Calculated properties

Ga2Te2ClI in P2/m, No. 10, atomically thin sheet, 1 layer by PBE+D3(BJ) → energy of formation -0.59 eV/atom
LaRu3GeSi in P-6c2, No. 188 by MACE-MPA-0 (machine-learned potential) (remark: doubtful) → energy of formation -0.56 eV/atom
rock-salt cesium chloride in Fm-3m, No. 225 by r²SCAN+D3(BJ) (remark: doubtful: it includes the strain energy of another functional's geometry) → energy of formation -2.30 eV/atom; vs expt.: CsCl (Pm-3m): formation enthalpy -443.04 kJ/mol (298 K)
Ag2In3 in P-3m1, No. 164 by vdW-DF-cx (remark: doubtful: it includes the strain energy of another functional's geometry) → energy of formation 0.05 eV/atom
TiTaNbAl9 in Cm, No. 8 by GGA-PBE (remark: doubtful: it includes the strain energy of another functional's geometry) → energy of formation -0.38 eV/atom
Ti2ZrSe4Te2 in C2/m, No. 12 by r²SCAN+D3(BJ) → energy of formation -1.22 eV/atom
ordered In0.75Ga0.25Se in Cm, No. 8, atomically thin sheet, 1 layer by PBEsol+D3 (remark: doubtful: it includes the strain energy of another functional's geometry) → energy of formation -0.43 eV/atom
ordered CdS0.2Se0.8 in R3m, No. 160 by SevenNet-l3i5 (machine-learned potential) → energy of formation -0.63 eV/atom
ordered Sc0.5In0.5N in C2/m, No. 12 by GGA-PBE (remark: doubtful: it includes the strain energy of another functional's geometry) → energy of formation -0.75 eV/atom
ScGeBiTe4 in R3m, sheet, 1 layer by rev-vdW-DF2 → energy of formation -0.47 eV/atom
TaNbS4 in P-3m1 by LDA (remark: doubtful: it includes the strain energy of another functional's geometry) → energy of formation -1.22 eV/atom
Cs2Y2Hg2SeS5 in Amm2, No. 38 by r²SCAN → energy of formation -1.51 eV/atom